Formula	Symmetry	Functional	Density [g/cm³]	Energy above competing phases [meV/atom]	Cohesive energy [eV/atom]
As$_{2}$O$_{7}$Sn	No. 4	r²SCAN	4.26	9	4.34
AsMo$_{5}$O$_{24}$Sr$_{6}$	No. 2	r²SCAN	4.64	34	5.68